platinum(IV) fluoride in P2/c by r2SCAN+rVV10 -> effective mass of electrons at an angle of 11° to the crystallographic c axis 4.4 mₑ, effective mass of electrons along the crystallographic b axis 8.0 mₑ, electron effective mass at 11° from the normal to the bc plane 18 mₑ
SeOF in P1 by r2SCAN+rVV10 -> effective mass of electrons at an angle of 13° to [110] 0.84 mₑ, effective mass of electrons at an angle of 11° to [1−10] 1.6 mₑ, electron effective mass at 6° from c* 7.6 mₑ
Bi2NiScO6 in Pc by r2SCAN+U -> effective mass of electrons at an angle of 3° to the crystallographic c axis 3.7 mₑ, electron effective mass at 3° from the normal to the bc plane 9.9 mₑ, effective mass of electrons along the crystallographic b axis 11 mₑ
CuPO4 in P21/c by DFT-r2SCAN -> effective mass of electrons at an angle of 19° to the crystallographic c axis 1.4 mₑ, effective mass of electrons along the crystallographic b axis 2.7 mₑ, electron effective mass at 19° from the normal to the bc plane 21 mₑ